Simulation summary

| crystal | symmetry | system | functional | electron barrier height Φ$_e$ from rutile-phase TiO$_2$ at the lowest-energy face calculated with HSE06 [eV] | HSE06 valence band offset E$_v$(rutile TiO$_2$) − E$_v$(material) [eV] | min(CBO, VBO) with respect to rutile TiO$_2$ (HSE06) [eV] |
|---|---|---|---|---|---|---|
| GaAuO$_2$ | P6$_3$/mmc | (10-10) surface plane, against: TiO2 | band alignment (HSE06, as a correction to r2SCAN+rVV10) | 0.48 | -2.81 | -2.81 |